When monoclinic Ba5Nb2O9(O2) (No. 15) is calculated with HSE06 hybrid DFT, the computed energy band gap is 4.2 eV. When trigonal Mg2Ni2Sn (No. 164) is calculated with r2SCAN+rVV10, the ρ_calc is 5.62 g cm⁻³, the E_compound − E_competing phases is 65 meV atom⁻¹, the energy of cohesion is 3.56 eV/atom and the DOS(E_F) is 0.48 per eV per atom. We ran r2SCAN meta-GGA on zircon-type LuVO4 (No. 141) and found that its ρ_calc is 6.26 g cm⁻³, its E_compound − E_competing phases is -207 meV atom⁻¹ and its energy of cohesion is 6.61 eV/atom. Experiment gives LuVO4 (I41/amd) a density of 6.266 g/cm³ (zircon-type, single crystal, 296 K, X-ray density, single-crystal X-ray diffraction). We ran r2SCAN meta-GGA on the (0 0 1) surface plane of tetragonal CuIn3P2S2 (No. 115) and found that its IP is 6.3 eV. We ran r2SCAN+rVV10 on orthorhombic Ca2YAu3 (No. 63) and found that its shear elastic modulus is 20 GPa and its Young's modulus (Y) is 55 GPa. We ran r2SCAN meta-GGA on hexagonal PdSn (No. 194) and found that its K_0 is 118 GPa. When orthorhombic KAgCd (No. 74) is calculated with DFT (PBEsol), the logarithmic average phonon frequency ω_log is 7.3 meV and the twice the first moment of the Eliashberg function α²F(ω) is 21 meV². We ran r2SCAN+rVV10 on tetragonal Sc5Sb4S (No. 139) and found that its cell volume per atom is 24 A^3/atom. When trigonal Y3GeS2 (No. 164) is calculated with r2SCAN meta-GGA, the cell volume per atom is 23 A^3/atom. When Bi2Te3-type In2Te3 (R-3m) is calculated with rev-vdW-DF2, the ΔE_f is -0.2 eV/atom. In experiments on In2Te3 (β, F-43m), the formation enthalpy is -199 kJ/mol. When the (2 1 0) surface plane of orthorhombic CuHg2InS4 (No. 31) is calculated with r2SCAN meta-GGA, the surface energy per unit area is 0.3 J/m². We ran HSE06, on the structure from r2SCAN+U, of the electrons alone, at long wavelengths on monoclinic ScV2O6 (No. 8) and found that its refraction index is 2.391 and its birefringence Δn is 0.295.